DFT results

HSE06 on r2SCAN geometries run on amorphous InGaZnO4 generated with a cooling rate of 3 K/ps, In atom (bonded to 6 O; 3.39 Å from the defect) at an O vacancy holding two H (charge +2; as one H on metal and a hydroxyl; the missing O was bonded to 1 In, 1 Ga and 2 Zn; nearest metals Ga at 1.9 Å, Zn at 2.1 Å, Zn at 2.5 Å, In at 2.6 Å and Ga at 3.5 Å) (remark: such values missed their lab check, which had only other elements; a learned potential made the glass; includes a lasting rearrangement of the glass) finished: quadrupole coupling constant C_Q of ¹¹⁵In = 257 MHz